* amorphous indium-zinc oxide (1:3 In:Zn), O atom (bonded to 4 Zn; 2.56 Å from the defect) at interstitial H (charge -1; as H on metal; nearest metals Zn at 1.7 Å, Zn at 1.7 Å, Zn at 2.5 Å, Zn at 2.7 Å and Zn at 2.8 Å): r2SCAN (remark: not checked against measurements; a learned potential made the glass; usually not the lowest form at this charge; without the cell's charged background, about 0.2 eV higher per unit of positive charge; with the core hole its sign may differ) O 1s XPS binding energy shift (initial-state approximation) referenced to the mean of all O sites in the defect-free film -0.44 eV, change in the atom's initial-state O 1s binding energy on introducing the defect -0.29 eV
* amorphous indium-zinc oxide (5:1 In:Zn), O atom (bonded to 3 In and 1 Zn at 2.04 to 2.18 Å), quenched sample no. 1, free of defects: r2SCAN with semicore states (remark: such values missed their lab check; a learned potential made the glass; the sign means little, as η is near 1) ¹⁷O quadrupolar coupling constant C_Q 0.92 MHz